We ran r2SCAN with hybrid band edges on a-B2Ca2O5 on a 4H-SiC substrate (remark: a learned potential made the glass) and found that its valence band offset (VBO, hole barrier) is 3.14 eV.

When the cadmium chloride/bismuth selenide vdW heterojunction is calculated with HSE06 with r2SCAN's spin-orbit shift, the theoretical Eg(bottom layer) is 0.915 eV and the theoretical Eg(top layer) is 5.39 eV.

When I-42d AgAlTe2(110) on F-43m ZnTe(110) is calculated with r2SCAN+rVV10, the separation work is 0.807 J/m2, the closest atomic contact across the interface is 2.60 Å and the dipole potential step across the interface is 0.0875 eV.

When Sr2PdO3 (001) [Immm] covered by platinum (110) [Fm-3m] is calculated with r2SCAN+rVV10 (remark: this method failed a lab check: work of separation), the separation work is 1.79 J/m2.

We ran r2SCAN+rVV10 on P63/mmc Cr2AlC(0001) on Pnma SrCaSi(001) (remark: this method failed a lab check: work of separation) and found that its separation work is 2.31 J/m2.

We ran r2SCAN+rVV10 with HSE06 band edges on Cu2SnTe3 (010) [Imm2] on a Ca4Bi2O (001) [I4/mmm] substrate (remark: this method failed a lab check: a barrier's change between two metals on one substrate) and found that its Schottky barrier Φn is 1.00 eV and its Schottky barrier Φp is -0.0768 eV.

We ran r2SCAN with HSE06 band edges on the C49-TiSi2/zinc selenide (001) interface (remark: this method failed a lab check: a barrier's change between two contacts on one III–V crystal; this method failed a lab check: a barrier's change between two nitrides or other such compounds on Si or Ge) and found that its Schottky barrier Φn is 0.869 eV and its Schottky barrier Φp is 1.42 eV.

When Im-3m Nb(110) on P-4m2 CdZnTe2(100) [zincblende (110)] is calculated with r2SCAN+rVV10, the closest atomic contact across the interface is 2.67 Å and the dipole potential step across the interface is 0.805 eV.

When P63/mmc MnAs(10-10) on P-4m2 AlInP2(001) [zincblende (100)] is calculated with r2SCAN+rVV10, the closest atomic contact across the interface is 2.38 Å and the dipole potential step across the interface is 0.659 eV.

When lanthanum niobate (22-1) [C2/c] covered by tantalum ditelluride (20-1) [C2/m] is calculated with r2SCAN+rVV10 (remark: this method failed a lab check: work of separation), the separation work is 0.418 J/m2.

When indium nitride (0001)A [P6_3mc]/gallium germanium telluride (0001) [R-3m] is calculated with r2SCAN+rVV10 with HSE06 band edges, the ΔEv (film relative to the substrate) is -1.39 eV and the ΔEc (film relative to the substrate) is -1.51 eV.

We ran r2SCAN+rVV10 on Ag2BaSnS4 (010) [I222] covered by Y3Ge4 (001) [Cmcm] and found that its closest atomic contact across the interface is 2.57 Å and its dipole potential step across the interface is -1.86 eV.

When calcium hydride (011) [Pnma] covered by hafnium tritelluride (001) [P2_1/m] is calculated with r2SCAN+rVV10 (remark: this method failed a lab check: work of separation), the separation work is 0.372 J/m2.

When the bismuth selenide/molybdenum ditelluride vdW heterojunction is calculated with HSE06 with r2SCAN's spin-orbit shift (remark: unreliable, as it has next to no gap), the theoretical Eg(bottom layer) is 1.37 eV and the theoretical Eg(top layer) is 0.915 eV.

When the β-AlIn0.5Ga0.5O3/β-(In0.125Ga0.875)2O3 interface on a (001) β-Ga2O3 substrate is calculated with a dielectric-dependent hybrid with spin–orbit coupling (remark: this method failed a lab check: barrier for holes), the ΔEv (first layer relative to the second layer) is 0.00501 eV.

We ran r2SCAN+rVV10 with HSE06 band edges on In2Se3-oct on MoS2 (remark: this method failed a lab check: barrier for holes) and found that its ΔEv (bottom layer relative to the top layer) is 0.567 eV.